Computed values

1. Si diffusion along the coincidence interface of Rh(111) with O-terminated α-quartz SiO2(0001), matched at 13:4 surface cells, rotated by 13.9°, SiO2 strained by -1.5% and -1.5%: RPBE (remark: the same calculation in r2SCAN missed its lab check; an idealized interface) E<sub>m</sub>(Si_Rh–V_Rh) along [-101] 1.63 eV, E<sub>m</sub>(Si_Rh–V_Rh) along [1-21] 1.63 eV